Crystal  Space group  Method  Remark  Frequency of the lowest Γ-point optical mode (negative values denote imaginary frequencies) [cm^-1]
Ru2IrCuAl2  P4/mmm  BEEF-vdW  -  102.6
RbBaBr3  Pmmn  MACE-MPA-0 (machine-learned potential)  -  -25.13
In2SnTeO8  Cmmm  DFT (PBEsol)  -  78.71
Rh8Pt  I4/mmm  DFT (PBEsol)  -  133.9
SrIrGaO6  P312  DFT (PBEsol)  -  116.6
PdGaAl  I4mm  SevenNet-l3i5 (machine-learned potential)  -  133.4
Ti5ZnSb2  I4/mcm  DFT (PBEsol)  -  85.68
PdNiGe2  P2_1/m  MACE-MPA-0 (machine-learned potential)  -  81.99
SrRhGe3  I4mm  DFT (PBEsol)  -  104.5
TaOsSb  F-43m  PET-MAD-S 1.6+D3(BJ) (machine-learned potential)  -  176.8
Pt4Cu  R-3m  PET-OMat-S (machine-learned potential)  -  35.93
SrYAgSSe2  Cmcm  DFT (PBEsol)  -  55.10
CaRuP  P4/nmm  PET-OMAD-S (machine-learned potential)  -  150.5
HfGeO4  I4_1/amd  DFT (PBEsol)  -  105.0
PtNiCu3  Imm2  EAM (force field)  -  72.15
Bi3InSe6  Cmc2_1  PET-OMat-S+D3(BJ) (machine-learned potential)  -  22.51
Pd6CuGa5  P2/m  PET-MAD-S 1.6 (machine-learned potential)  doubtful: it relaxed to a cell whose proportions differ from the given one's by over 8%  39.54
MgIn2As2  P6_3/mmc  DFT (PBEsol)  -  28.09
LaRu  P63/mmc  DFT (PBEsol)  -  48.28
Li3AcBi2  P-3m1  DFT (PBEsol)  -  60.84
ordered MgS0.8Se0.2  I4/mmm  DFT (LDA)  -  77.74
Nb2Au3  I4/mmm  DFT (PBEsol)  -  62.06
ordered CrW0.5Mo0.5N2  P-6m2  DFT (r2SCAN)  -  118.8
LaRhCuZn  R3m  MACE-MPA-0 (machine-learned potential)  -  61.93